{"formula": "monoclinic ZrO2", "sg": "P21/c", "case": "W on Zr's site, charge 0, spin 1, about C1 symmetry, nucleus: W with 7 O at 2.02 to 2.20 Å, part of the defect and with the most spin", "xc": "DFT-HSE06", "local spin population from Voronoi analysis [electrons]": 1.510, "s contribution to the site's PAW-sphere spin magnetisation [electrons]": 0.071, "site-projected net spin of p character (PAW sphere) [electrons]": 0.006, "d contribution to the site's PAW-sphere spin magnetisation [electrons]": 1.433, "f-orbital spin population in the atom's PAW sphere [electrons]": 0.001}
{"formula": "4H-SiC", "sg": "P63mc", "case": "Ca on Si's site, 4H polytype, charge 0, spin 1, on the quasi-cubic site of Si, about Cs symmetry, nucleus: Si with 4 C at 1.85 to 1.88 Å, 1.85 Å from the atom with the most spin, mean of 2 alike", "xc": "PBEsol on HSE06 geometries", "local spin population from Voronoi analysis [electrons]": 0.005}
{"formula": "diamond-cubic Ge", "sg": "Fd-3m", "case": "vacancy of Ge next to interstitial F, at the measured lattice, charge 0, spin 1/2, about Cs symmetry, nucleus: Ge with 3 Ge at 2.46 to 2.57 Å and 1 F at 2.82 Å, 3.75 Å from the atom with the most spin, mean of 2 alike", "xc": "DFT-HSE06", "remark": "sensitive to the k-mesh", "local spin population from Voronoi analysis [electrons]": 0.015, "s contribution to the site's PAW-sphere spin magnetisation [electrons]": 0.005, "d contribution to the site's PAW-sphere spin magnetisation [electrons]": 0.001}
{"formula": "ordered Hf₀.₅Zr₀.₅O₂", "sg": "#7", "case": "Ga–Ta complex (Ga_Hf–Ta_Hf), polar orthorhombic phase, Hf and Zr in alternate (001) planes, charge +1, spin 1/2, about C1 symmetry, nucleus: Hf with 7 O at 2.03 to 2.37 Å, 2.37 Å from the atom with the most spin", "xc": "PBEsol on HSE06 geometries", "remark": "a lower, rearranged state exists", "local spin population from Voronoi analysis [electrons]": -0.007}
{"formula": "monoclinic HfO2", "sg": "P21/c", "case": "Sc on Hf's site next to Zr on Hf's site, charge +1, spin 1, about C1 symmetry, nucleus: Hf with 7 O at 2.04 to 2.24 Å, 2.16 Å from the atom with the most spin", "xc": "DD-PBE0 on HSE06 geometries", "local spin population from Voronoi analysis [electrons]": -0.011}
{"formula": "hexagonal La2O3", "sg": "P-3m1", "case": "Hf on La's site next to Sr on La's site, charge +1, spin 1/2, about C1 symmetry, nucleus: Hf with 5 O at 2.01 to 2.12 Å, part of the defect, 3.1 Å from the atom with the most spin", "xc": "DFT-HSE06", "remark": "a lower, rearranged state exists", "local spin population from Voronoi analysis [electrons]": -0.011, "site-projected net spin of p character (PAW sphere) [electrons]": -0.001, "d contribution to the site's PAW-sphere spin magnetisation [electrons]": -0.008}